Simulation summary

| Crystal | Case | Functional | Remark | Segregation energy from a substitutional site in bulk Rh (negative if bound) [eV] |
|---|---|---|---|---|
| Ge-doped Rh Σ5 (210)[001] symmetric tilt grain boundary (fcc) | segregation site: most compressed Rh, boundary area per solute atom = 0.81 nm² | r2SCAN | this method missed its lab check | -0.12 |